compound  symmetry  system  theory  remark  result
In2GaTe3  #164  -  optB88-vdW  -  D(E) averaged from about 0.4 eV below to about 0.4 eV above EF 0.421 states/eV per atom
MgZnSi2N4  #4  carbon replacing nitrogen (C_{N}) (site 4 of 4), 12.5% C substitution  PBE0@PBE  -  computed widest gap in the density of states around EF 2.455 eV; computed ε(lowest unoccupied) − ε(highest occupied) 2.220 eV; net spin magnetisation per cell 1 μ_B; maximum spin magnetic moment on a single atom 0.204 μ_B
Fe3Ni2  C2/m  (100) surface, 17.0 Å film  DFT (PBEsol)  -  work function φ 4.72 eV
Sc2Y2AlN5  #160  neutral scandium vacancy (V_{Sc}) (site 1 of 2), supercell size: 30 atoms, reference: pure elements  DFT (PBEsol)  -  formation energy 9.93 eV
WMoCuAl5  #123  neutral copper vacancy (V_{Cu}), supercell size: 32 atoms, reference: pure elements  DFT (PBEsol)  -  formation energy 1.49 eV
In4AlP3As2  R3m  -  DFT (PBE)  -  lowest zone-centre optic mode frequency (negative when imaginary) 35.52 cm⁻¹
Mg2Sc2InGaC4  #121  -  PET-OMat-S (machine-learned potential)  -  E_f 0.46 eV per atom
SnPtSe4  C2/m  sheet, 2 layers  hybrid DFT (HSE06)  -  computed minimum vertical band gap 1.414 eV
NaTl-type LiZn  Fd-3m  -  DFT (LDA)  -  computed Eg 0.00 eV
ZrSiC2  #156  neutral silicon vacancy (V_{Si}) (site 2 of 2), supercell size: 32 atoms, reference: pure elements  SevenNet-l3i5 (machine-learned potential)  -  formation energy 6.05 eV
alpha-ZnCl2  -  (110) face, t_film = 5.8 Å  DFT (PBEsol)  -  surface energy per unit area 0.15 J m-2
HfZrTiS6  #146  two-dimensional structure, layer count 1  PBE+D3(BJ)  -  cleaving energy 0.43 J m-2
alpha-Si3N4  #159  oxygen replacing nitrogen (O_{N}) (site 2 of 4), 1-in-16 replacement  MACE-MPA-0 (machine-learned potential)  -  ΔE_sub -1.60 eV
W4SeTe7  #6  neutral selenium antisite on the tellurium site (Se_{Te}) (site 4 of 7), 24-atom supercell  r2SCAN+rVV10  -  computed widest gap in the density of states around EF 0.892 eV; computed ε(lowest unoccupied) − ε(highest occupied) 0.892 eV
Nb2W2Se5Te3  #156  iodine replacing tellurium (I_{Te}) (site 1 of 3), 1-in-9 replacement  PET-OMat-S (machine-learned potential)  doubtful: it includes the strain energy of another functional's geometry  ΔE_sub 0.98 eV
Ta2VC3  #71  (010) face, t_film = 10.9 Å  DFT (r2SCAN)  -  surface energy per unit area 1.57 J m-2